DFT results

[SCAN] HfMoCN (P3m1): N(E) within ~0.4 eV of EF = 0.349 states/eV per atom
[r2SCAN+D3(BJ)] K4P3 (Cmcm) (remark: doubtful: it includes the strain energy of another functional's geometry): E_f = -0.53 eV per atom